Computed values

formula; case; method; γ_surf [J m⁻²]
B1 HfN(001); 9.1 Å thick film; PBE; 1.53